## thermal ALD of Cu on Cu(111) from [Cu(iPr-amd)]2, then CH3CH(CH3)OH, doses: 10 Pa for 2 s then 100 Pa for 10 s, with 5 s purges, iPr-amd: N,N'-diisopropylacetamidinate
a mean-field microkinetic model on r²SCAN+rVV10//rev-vdW-DF2 (worse than guessing on published processes) results
remark: this model missed its lab check; the precursor already loosens a ligand as it lands; the model has no sink for the precursor's carbon, so any that stays limits growth; unlimited, CVD-like growth from an endless supply of gas
net Cu growth per cycle at 100 °C: 5.4 atoms/nm²
net Cu growth per cycle at 200 °C: 5900 atoms/nm²